Computed values

Task: estimate the optB88-vdW//rev-vdW-DF2 result for the reaction HCl* → Cl* + H* on Mo(110) precovered with 8.0 N per nm² (1.12 nm² cell) (remark: not checked against measurements; an adsorbed state may be short-lived).
Answer: reaction energy at infinite separation of the adsorbed species -1.00 eV

Q: What does r2SCAN+rVV10//rev-vdW-DF2 give for SiF4(a) → SiF3(a) + F(a) on the Si-terminated (10-12) face of NbSi2 (remark: not checked against measurements)?
A: The reaction energy at infinite separation of the adsorbed species is -0.27 eV.

Q: What does optB88-vdW//r2SCAN+rVV10 give for the reaction O-H* + butanal → O-(butanal·H)* on amorphous MoO3 slab with a surface OH density of 4.1 per nm², modeling the native oxide on molybdenum (1.46 nm² cell) (remark: not checked against measurements; one patch of a glass that a learned potential made)?
A: The energy change from isolated reactants to adsorbed products, surface annealed is -1.13 eV.

Q: What does RPBE//rev-vdW-DF2 give for the reaction SiC* → C* + Si* on Rh(111) (remark: not checked against measurements)?
A: The reaction energy at infinite separation of the adsorbed species is -0.39 eV.

Q: What does ωB97M-V//r2SCAN+rVV10 give for the reaction Ru(EtCp)* + H2 → RuH* + EtCpH on methylated amorphous SiO2 (a model of SiOCH), with 2.8 Si-CH3 and 1.4 OH per nm², carrying the product of O-H* + Ru(EtCp)2 → O-Ru(EtCp)* + EtCpH (1.45 nm² cell) (remark: not checked against measurements; one patch of a glass that a learned potential made; the precursor's own reaction is doubtful; the slab may have a lower form)?
A: The ΔEr for forming the adsorbed products from the non-interacting reactants is 1.48 eV, the reaction energy between isolated reactants and isolated products is 3.08 eV, the energy of the separated products relative to the separated reactants, with surface annealing is 2.91 eV and the energy required to desorb the gaseous product is 1.60 eV.

Task: estimate the RPBE//rev-vdW-DF2 result for the reaction Ti(N(CH3)2)2(NH)* → Ti(HN(CH3)2)(N(CH3)2)N* on N/Ti-terminated TiN(100) (remark: this method puts whole depositions too far uphill).
Answer: reaction energy at infinite separation of the adsorbed species 0.68 eV

Q: What does rev-vdW-DF2 give for the reaction IrCl(CO)* → IrCl* + CO* on Al/Ir-terminated IrAl(110) (remark: this method puts whole depositions too far uphill)?
A: The reaction energy at infinite separation of the adsorbed species is -0.02 eV.

Task: estimate the RPBE//rev-vdW-DF2 result for the loss of one H atom from adsorbed CH3CH2C(O)CHCCC to the Ir(211) surface, leaving CH3CHC(O)CHCCC* and H* (remark: not checked against measurements).
Answer: reaction energy at infinite separation of the adsorbed species 0.07 eV

Q: What does HSE06-D3(BJ)//r2SCAN+rVV10 give for the reaction O-H* + MoCl5 → O-MoCl4* + HCl on amorphous Si2N2O slab bearing NH2 (1.7 nm⁻²), OH (3.4 nm⁻²) and NH (3.4 nm⁻²) (1.18 nm² cell) (remark: not checked against measurements; its edge-sharing tetrahedra may be unusually reactive; one patch of a glass that a learned potential made; the slab has a lower form)?
A: The ΔEr for forming the adsorbed products from the non-interacting reactants is -1.13 eV, the reaction energy between isolated reactants and isolated products is -1.07 eV and the energy required to desorb the gaseous product is 0.06 eV.

Q: What does rev-vdW-DF2//r2SCAN+rVV10 give for the reaction RuO4 → RuO3* + O* at a full inhibitor layer of 1,2,4-triazole (bound by triazole → C2H3N3*; 3.8 per nm²) on bare Ru(0001) (1.57 nm² cell) (remark: not checked against measurements; its electronic state is in doubt)?
A: The ΔEr for forming the adsorbed products from the non-interacting reactants is -1.89 eV.

Q: What does ωB97M-V//r2SCAN+rVV10 give for the etch step *In + *OH + HCl(g) → *In-Cl + H2O(g) (HCl turning OH into H2O, with its Cl going to In; once the site has reacted with 1 HCl) on amorphous InGaZnO4 with an unpassivated surface (1.16 nm² cell) (remark: not checked against measurements; one patch of a glass that a learned potential made; other bonds change too; the reference surface relaxed to a lower form)?
A: The ΔE (separated reactants → separated products) is -0.17 eV, the final-state energy before desorption, relative to the separated reactants is -1.50 eV and the ΔE_des of the gaseous product is 1.33 eV.

Task: estimate the r2SCAN+rVV10 result for the reaction [C6H6N]* + HfCl4 → Cl* + [C6H6N]HfCl3 at a full inhibitor layer of aniline (bound by aniline + OH* → C6H6N* + H2O; 4.2 per nm²) on Cu2O(100) with bridging OH at an areal density of 5.6/nm², standing in for copper's native oxide (1.43 nm² cell) (remark: not checked against measurements; in the adsorbed product the ligand only bridges to the surface).
Answer: ΔEr for forming the adsorbed products from the non-interacting reactants 0.40 eV

Q: What does HSE06-D3(BJ)//r2SCAN+rVV10 with a ωB97M-V cluster correction give for the etch step (*Si)SiF3 + *Si-F → *Si + *Si + SiF4(g) (SiF4 leaving, with a neighbour's F; once the site has reacted with 2 F2) on Si(100)-(2×1) surface with every surface dimer terminated by one F per atom (1.18 nm² cell) (remark: not checked against measurements)?
A: The surface reaction energy before product desorption is 0.66 eV.

Q: What does r2SCAN+rVV10//rev-vdW-DF2 give for the reaction CH3C(CH2)CH2* → CH3C(CH)CH2* + H* on Al-terminated Al3Ta(110) (remark: not checked against measurements)?
A: The reaction energy at infinite separation of the adsorbed species is 1.32 eV.

Task: estimate the optB88-vdW//r2SCAN+rVV10 result for the reaction Zr(NMe2)4 → Zr(NMe2)3* + NMe2* (Zr(NMe2)4 = tetrakis(dimethylamido)zirconium) at a full inhibitor layer of acetic acid (bound by AcOH → C2H3O2* + ½ H2; 6.7 per nm²) on bare Cu(111) slab (1.48 nm² cell) (remark: not checked against measurements; a surface atom is drawn up, over an unknown barrier; the inhibitors move aside, over an unknown barrier).
Answer: ΔEr for forming the adsorbed products from the non-interacting reactants -0.14 eV

Task: estimate the r2SCAN+rVV10 result for the etch step SF4(g) → F (on 1 Hf) + F (on 2 Hf) + SF2 (on 1 O) (SF4 breaking its S-F bond) on clean (001) facet of m-HfO2 (1.06 nm² cell) (remark: not checked against measurements; the surface is metastable, as it has a lower form).
Answer: reaction energy relative to the separated reactants -4.96 eV

Task: estimate the r2SCAN+rVV10//rev-vdW-DF2 result for the loss of one H atom from adsorbed CH3C(CH2)N to the Ni(111) surface, leaving CH3C(CH)N* and H* (remark: not checked against measurements).
Answer: reaction energy at infinite separation of the adsorbed species -0.07 eV

Task: estimate the r2SCAN+rVV10//rev-vdW-DF2 result for the reaction Ta(N(CH3)2)2(NH2)* + H* → Ta(N(CH3)2)(NH2)* + HN(CH3)2* on N-terminated ε-TaN(10-11) (remark: this method puts whole depositions too far uphill).
Answer: reaction energy at infinite separation of the adsorbed species 0.60 eV

Q: What does rev-vdW-DF2//r2SCAN+rVV10 give for the reaction O-H* + MoO2Br2 → O-MoO2Br* + HBr at a full inhibitor layer of aniline (bound by aniline + OH* → C6H6N* + H2O; 4.5 per nm²) on amorphous Al2O3 with 7.2 OH per 100 Å² of surface (1.11 nm² cell) (remark: not checked against measurements; one patch of a glass that a learned potential made; the slab has a lower form)?
A: The reaction energy between isolated reactants and isolated products is 0.83 eV.

Task: estimate the optB88-vdW//rev-vdW-DF2 result for the reaction CH2CCHCCH* → CH2CCHC* + CH* on Al-terminated θ-CuAl2(001) (remark: not checked against measurements; the surface itself rearranges).
Answer: reaction energy at infinite separation of the adsorbed species -0.37 eV

Q: What does r2SCAN+rVV10//rev-vdW-DF2 give for CH2C(CH2)NH2(a) → CH2C(CH2)NH(a) + H(a) on the Si-terminated (111) face of NiSi2 (remark: not checked against measurements)?
A: The reaction energy at infinite separation of the adsorbed species is -0.37 eV.

Task: estimate the r2SCAN+rVV10//rev-vdW-DF2 result for CH2N(ads) → HCN(ads) + H(ads) on NiAl(110) with mixed Al/Ni termination (remark: not checked against measurements).
Answer: reaction energy at infinite separation of the adsorbed species 0.29 eV

Q: What does RPBE//rev-vdW-DF2 give for the reaction cyclo[CH2CH2CH2CHCHCH]* → chd* + H* on Al-terminated Al3Ti(110) (chd: 1,3-cyclohexadiene) (remark: not checked against measurements)?
A: The reaction energy at infinite separation of the adsorbed species is 0.84 eV.

Task: estimate the optB88-vdW//r2SCAN+rVV10 result for the reaction TaCl5 → TaCl5* (between the inhibitors) at a full inhibitor layer of (dimethylamino)trimethylsilane (bound by SiMe3(NMe2) → SiC5H14N* + ½ H2; 2.0 per nm²) on bare W(110) slab (1.48 nm² cell) (remark: not checked against measurements; the inhibitors move aside, over an unknown barrier).
Answer: ΔEr for forming the adsorbed products from the non-interacting reactants -2.91 eV

Q: What does r2SCAN+rVV10 give for the reaction BuSH → SBu* + H* (by S-H scission, opening one of the surface's Si-N bonds; BuSH = butanethiol) on a-Si3N4 with 4.3 NH2/nm² and 4.3 NH/nm² (1.16 nm² cell) (remark: not checked against measurements; its edge-sharing tetrahedra may be unusually reactive; one patch of a glass that a learned potential made; the slab has a lower form)?
A: The ΔEr for forming the adsorbed products from the non-interacting reactants is -0.73 eV.

Task: estimate the RPBE//rev-vdW-DF2 result for the reaction SiCl4* → SiCl3* + Cl* on Si-terminated tetragonal MoSi2(112) precovered with 3.2 CH per nm² (1.24 nm² cell) (remark: not checked against measurements).
Answer: reaction energy at infinite separation of the adsorbed species -1.68 eV

Q: What does r2SCAN+rVV10//rev-vdW-DF2 give for the reaction SiHI* → SiH* + I* on Si-terminated CoSi2(111) (remark: not checked against measurements)?
A: The reaction energy at infinite separation of the adsorbed species is -0.60 eV.

Task: estimate the optB88-vdW//rev-vdW-DF2 result for the reaction MoO(OH)Cl2* + H* → MoOCl2* + H2O* on Si-terminated Mo3Si(110) (remark: this method puts whole depositions too far uphill).
Answer: reaction energy at infinite separation of the adsorbed species 0.26 eV

Q: What does optB88-vdW//rev-vdW-DF2 give for cyclo[CH(SiCl3)CHCHCHCH]* → cyclo[CH(SiCl2)CHCHCHCH]* + Cl* on Si-terminated RhSi(011) (MnP type, b < a < c) (remark: not checked against measurements)?
A: The reaction energy at infinite separation of the adsorbed species is -1.54 eV.

Task: estimate the rev-vdW-DF2 result for the reaction C2H5* → CH3* + CH2* on Si-terminated TiSi(210) (axes b < c < a) (remark: not checked against measurements).
Answer: reaction energy at infinite separation of the adsorbed species -0.02 eV

Q: What does optB88-vdW//rev-vdW-DF2 give for the Ta(CH3)* ⟶ Ta* + CH3* dissociation on the Si-terminated (10-12) facet of TaSi2 (remark: this method puts whole depositions too far uphill)?
A: The reaction energy at infinite separation of the adsorbed species is 0.48 eV.

Task: estimate the rev-vdW-DF2//r2SCAN+rVV10 result for the reaction MoCl5 → MoCl4* + Cl* at a full inhibitor layer of acetic acid (bound by AcOH + OH* → C2H3O2* + H2O; 3.9 per nm²) on amorphous Ta2O5 with 4.7 OH per nm² (1.27 nm² cell) (remark: not checked against measurements; one patch of a glass that a learned potential made; the reference layer relaxed to a lower form; the slab has a lower form).
Answer: ΔEr for forming the adsorbed products from the non-interacting reactants -0.55 eV